Calculated properties

N on O's site next to Si on Y's site in cubic Y2O3 (Ia-3) (charge +3, spin 1/2, on the Y site with 6 O at a mean 2.28 Å, about C1 symmetry) was studied in PBEsol on HSE06 geometries, where its net spin on all the N atoms equals 0.67 electrons, its net spin on all the O atoms equals 0.31 electrons, its net spin on all the Si atoms equals 0.00 electrons and its net spin on all the Y atoms equals 0.01 electrons.